orthorhombic Al<sub>2</sub>ZrZn<sub>3</sub>Ir<sub>6</sub> (Immm), (100) in-plane biaxial strain of +0.75% | r2SCAN | near-Fermi-level density of states (DOS, window half-width ≈ 0.4 eV) 0.221 states/eV per atom | E<sub>strained</sub> − E<sub>unstrained</sub> 2.062 meV atom⁻¹ | average in-plane normal stress (+ tensile, − compressive) 3.015 GPa
Z-phase CrTaN (P4/nmm) | LDA (remark: doubtful) | near-Fermi-level density of states (DOS, window half-width ≈ 0.4 eV) 0.338 states/eV per atom
monoclinic Al<sub>3</sub>Cu<sub>6</sub>Sr<sub>2</sub>Ba (C2/m) | PBEsol (remark: doubtful: the k-mesh, or the interpolation on it, may be too coarse) | near-Fermi-level density of states (DOS, window half-width ≈ 0.4 eV) 0.545 states/eV per atom
triclinic Ga<sub>6</sub>N<sub>2</sub>P<sub>2</sub>SbAs (P1) | HSE12s | near-Fermi-level density of states (DOS, window half-width ≈ 0.4 eV) 0.027 states/eV per atom
monoclinic Ni<sub>6</sub>Ru<sub>3</sub>WMo<sub>2</sub> (C2/m), (001) in-plane biaxial strain of -1.2% | PBEsol | near-Fermi-level density of states (DOS, window half-width ≈ 0.4 eV) 0.871 states/eV per atom | E<sub>strained</sub> − E<sub>unstrained</sub> 6.501 meV atom⁻¹ | average in-plane normal stress (+ tensile, − compressive) -7.205 GPa
triclinic PtTe<sub>5</sub> (P-1) | r2SCAN+SOC | near-Fermi-level density of states (DOS, window half-width ≈ 0.4 eV) 0.380 states/eV per atom
monoclinic RhCoNb<sub>10</sub> (C2/m), (100) in-plane biaxial strain of -3% | r2SCAN | near-Fermi-level density of states (DOS, window half-width ≈ 0.4 eV) 0.848 states/eV per atom | E<sub>strained</sub> − E<sub>unstrained</sub> 25.23 meV atom⁻¹ | average in-plane normal stress (+ tensile, − compressive) -7.721 GPa
monoclinic Sr<sub>3</sub>CaBa<sub>2</sub>F<sub>6</sub> (C2/m) | HSE06 | near-Fermi-level density of states (DOS, window half-width ≈ 0.4 eV) 0.303 states/eV per atom | mixing energy relative to BaSrF<sub>2</sub> and CaSrF<sub>2</sub> in the R-3m structure 3.508 meV atom⁻¹
trigonal WVNb (P-3m1) | PBEsol | near-Fermi-level density of states (DOS, window half-width ≈ 0.4 eV) 1.078 states/eV per atom | G<sub>VRH</sub> 50.35 GPa | E<sub>VRH</sub> 140.8 GPa | C11 294.2 GPa | C12 189.1 GPa | C13 203.1 GPa
orthorhombic ZrMoHfCN<sub>2</sub> (Cmcm), P = 16 GPa | r2SCAN | near-Fermi-level density of states (DOS, window half-width ≈ 0.4 eV) 0.502 states/eV per atom
rhombohedral Sn<sub>3</sub>Ni<sub>2</sub>Cu<sub>4</sub>Sb<sub>3</sub> (R32) | PBEsol | near-Fermi-level density of states (DOS, window half-width ≈ 0.4 eV) 0.401 states/eV per atom | G<sub>VRH</sub> 40.74 GPa | E<sub>VRH</sub> 108.2 GPa | highest Gamma-point phonon wavenumber of the calculated cell 249.4 cm^-1 | mixing energy relative to Ni<sub>2</sub>SnSb and Cu<sub>2</sub>SnSb in the P-6m2 structure 2.468 meV atom⁻¹ | VRH Poisson's ratio 0.328
D019 titanium trialuminide | LAK | near-Fermi-level density of states (DOS, window half-width ≈ 0.4 eV) 0.509 states/eV per atom
orthorhombic InCuAuPt (F222) | AM05 | near-Fermi-level density of states (DOS, window half-width ≈ 0.4 eV) 0.311 states/eV per atom
tetragonal CaBaSb (P4/nmm) | PBEsol (remark: doubtful: the average over energy may be far from the value at the Fermi level itself, and can even change the other way) | near-Fermi-level density of states (DOS, window half-width ≈ 0.4 eV) 1.160 states/eV per atom
monoclinic AgCdPt<sub>3</sub> (P2/m) | optB88-vdW | near-Fermi-level density of states (DOS, window half-width ≈ 0.4 eV) 0.627 states/eV per atom | mixing energy relative to Pt<sub>3</sub>Ag<sub>2</sub> and Pt<sub>3</sub>Cd<sub>2</sub> in the R-3m structure -36.67 meV atom⁻¹
Mg4Pt3AuGa2 (C2) | OFR2 | near-Fermi-level density of states (DOS, window half-width ≈ 0.4 eV) 0.313 states/eV per atom
monoclinic TiHfGeSi<sub>3</sub> (C2) | HSE06 | near-Fermi-level density of states (DOS, window half-width ≈ 0.4 eV) 0.271 states/eV per atom
monoclinic SnInAg<sub>2</sub>Sb<sub>2</sub> (Cm) | HSE06 (remark: doubtful: the k-mesh, or the interpolation on it, may be too coarse) | near-Fermi-level density of states (DOS, window half-width ≈ 0.4 eV) 0.357 states/eV per atom | highest Gamma-point phonon wavenumber of the calculated cell 149.6 cm^-1
monoclinic In<sub>3</sub>Sc<sub>6</sub>CdMg<sub>2</sub> (C2/m), (100) in-plane biaxial strain of +2.4% | HSE06 | near-Fermi-level density of states (DOS, window half-width ≈ 0.4 eV) 0.614 states/eV per atom | E<sub>strained</sub> − E<sub>unstrained</sub> 9.358 meV atom⁻¹ | average in-plane normal stress (+ tensile, − compressive) 2.651 GPa
orthorhombic Zn<sub>2</sub>AuAgZr<sub>2</sub> (Amm2) | optB88-vdW | near-Fermi-level density of states (DOS, window half-width ≈ 0.4 eV) 0.602 states/eV per atom
BaSr2ZrAl2O9 (P-3m1), +1% biaxial strain in the (0001) plane | MS1 | near-Fermi-level density of states (DOS, window half-width ≈ 0.4 eV) 0.600 states/eV per atom
4Hb-tantalum disulphide, (0001)-plane biaxial strain: +1%, cell clamped out of plane | r2SCAN+D3(BJ)-ATM | near-Fermi-level density of states (DOS, window half-width ≈ 0.4 eV) 0.532 states/eV per atom | E<sub>strained</sub> − E<sub>unstrained</sub> 3.055 meV atom⁻¹ | average in-plane normal stress (+ tensile, − compressive) 2.444 GPa
orthorhombic Sn<sub>4</sub>AuAgMg<sub>2</sub>Ba<sub>4</sub> (Imm2) | HSE12s | near-Fermi-level density of states (DOS, window half-width ≈ 0.4 eV) 0.703 states/eV per atom
Ir2In2B (C2/m) | HSE06 | near-Fermi-level density of states (DOS, window half-width ≈ 0.4 eV) 0.272 states/eV per atom
cubic Cu<sub>4</sub>Pd<sub>3</sub>Zn (Im-3m) | HSE06 | near-Fermi-level density of states (DOS, window half-width ≈ 0.4 eV) 0.229 states/eV per atom | highest Gamma-point phonon wavenumber of the calculated cell 238.1 cm^-1
BeCdSn2Sb2As2 (Fmm2) | r2SCAN | near-Fermi-level density of states (DOS, window half-width ≈ 0.4 eV) 0.096 states/eV per atom | highest Gamma-point phonon wavenumber of the calculated cell 469.6 cm^-1 | mixing energy relative to BeCdSn<sub>2</sub>As<sub>4</sub> and BeCdSn<sub>2</sub>Sb<sub>4</sub> in the I-42m structure 25.99 meV atom⁻¹
tetragonal ordered In<sub>0.5</sub>Ga<sub>0.5</sub>S (I4/mcm) | r2SCAN+rVV10 | near-Fermi-level density of states (DOS, window half-width ≈ 0.4 eV) 0.073 states/eV per atom
tetragonal Al<sub>2</sub>AuAgLa<sub>8</sub> (I4/mmm), applied [100]–[001] shear of +4.5% | PBEsol | near-Fermi-level density of states (DOS, window half-width ≈ 0.4 eV) 1.014 states/eV per atom | E<sub>strained</sub> − E<sub>unstrained</sub> 4.708 meV atom⁻¹ | shear stress τ 1.171 GPa
orthorhombic Zn<sub>2</sub>La<sub>7</sub>Ca (Amm2) | PBEsol | near-Fermi-level density of states (DOS, window half-width ≈ 0.4 eV) 1.357 states/eV per atom | highest Gamma-point phonon wavenumber of the calculated cell 151.6 cm^-1 | mixing energy relative to Ca<sub>4</sub>Zn and La<sub>4</sub>Zn in the I4/mmm structure 30.61 meV atom⁻¹
NbSe2 (R-3m) | rev-vdW-DF2 | near-Fermi-level density of states (DOS, window half-width ≈ 0.4 eV) 0.549 states/eV per atom
CrNi2PtN (P4/mmm) | r2SCAN | near-Fermi-level density of states (DOS, window half-width ≈ 0.4 eV) 0.799 states/eV per atom | spin polarization near the Fermi level 6.24 % | highest Gamma-point phonon wavenumber of the calculated cell 620.1 cm^-1 | maximum site-projected spin moment 2.371 μB
MgLaScPt2 (F222) | vdW-DF2 | near-Fermi-level density of states (DOS, window half-width ≈ 0.4 eV) 0.835 states/eV per atom